r2SCAN predicts that a neutral sulfur-site vacancy (6-fold site) in CuCrS2 (copper chromium disulfide) (R3m) (28-atom cell) has a mean outward shift of the defect site's first shell of neighbours of -0.250 Å and a largest shift of a host atom of 0.582 Å. r2SCAN gives a neutral Ge-on-Sc antisite (site 2 of 2) in GeSc2Te4 (I-4m2) (35-atom cell) a mean outward shift of the defect site's first shell of neighbours of 0.026 Å and a largest shift of a host atom of 0.203 Å. r2SCAN+D3(BJ) predicts that a neutral zirconium-site vacancy in ZrNI (zirconium nitride iodide) (R-3m) (24-atom cell) has a mean outward shift of the defect site's first shell of neighbours of 0.193 Å and a largest shift of a host atom of 0.210 Å. PBEsol gives a neutral cobalt-on-nickel antisite defect in CuNiCo (P3m1) (27-atom cell) a mean outward shift of the defect site's first shell of neighbours of -0.005 Å and a largest shift of a host atom of 0.011 Å. PBEsol predicts that a neutral cobalt-on-nickel antisite defect in Al4NiCoRu2 (R-3m) (32-atom cell) has a mean outward shift of the defect site's first shell of neighbours of -0.029 Å and a largest shift of a host atom of 0.029 Å. r2SCAN predicts that a neutral As vacancy (site 1 of 4) in Ga3AlAs4 (P3m1) (32-atom cell) has a mean outward shift of the defect site's first shell of neighbours of -0.150 Å and a largest shift of a host atom of 0.514 Å. r2SCAN predicts that a neutral antimony-site vacancy (next to 3 Ga and 1 In) in GaIn2SbAs2 (P3m1) (36-atom cell) has a mean outward shift of the defect site's first shell of neighbours of -0.693 Å and a largest shift of a host atom of 2.883 Å. PBEsol gives a neutral gallium-site vacancy (next to 4 As) in Al2Ga2As3Sb (R3m) (32-atom cell) a mean outward shift of the defect site's first shell of neighbours of -0.203 Å and a largest shift of a host atom of 0.235 Å. PBE predicts that a neutral O vacancy (site 4 of 4) in Hf3ZrO8 (P2/m) (24-atom cell) has a mean outward shift of the defect site's first shell of neighbours of -0.016 Å and a largest shift of a host atom of 0.056 Å. PBEsol predicts that a neutral antimony-on-indium antisite defect (next to 1 As, 1 P and 2 Sb) in In4PAs2Sb (Pm) (32-atom cell) has a mean outward shift of the defect site's first shell of neighbours of 0.094 Å and a largest shift of a host atom of 0.236 Å. PBE gives a neutral zinc-site vacancy in ZnMnNa2Sb2 (P-4m2) (24-atom cell) a mean outward shift of the defect site's first shell of neighbours of -0.056 Å and a largest shift of a host atom of 0.264 Å. PBEsol predicts that a neutral germanium-site vacancy in Ag2GeS3 (Cm) (36-atom cell) has a mean outward shift of the defect site's first shell of neighbours of -0.363 Å and a largest shift of a host atom of 0.932 Å. rev-vdW-DF2 predicts that a neutral S-on-Se antisite (site 3 of 3) in Pt4S4Se3Te (P1) (24-atom cell) has a mean outward shift of the defect site's first shell of neighbours of -0.037 Å and a largest shift of a host atom of 0.093 Å. PBEsol gives a neutral lithium-site vacancy (next to 3 Ge, 4 Hg, 4 Li and 3 Mg) in Hg2MgLi4Ge (R3m) (32-atom cell) a mean outward shift of the defect site's first shell of neighbours of -0.047 Å and a largest shift of a host atom of 0.299 Å. PBE predicts that a neutral ruthenium-on-tantalum antisite defect in Ru4NbTaTi2 (P4/mmm) (32-atom cell) has a mean outward shift of the defect site's first shell of neighbours of 0.106 Å and a largest shift of a host atom of 0.168 Å. r2SCAN predicts that a neutral silicon-site vacancy (next to 6 Hf and 2 Si) in C49 hafnium disilicide (Cmcm) (30-atom cell) has a mean outward shift of the defect site's first shell of neighbours of -0.053 Å and a largest shift of a host atom of 0.307 Å.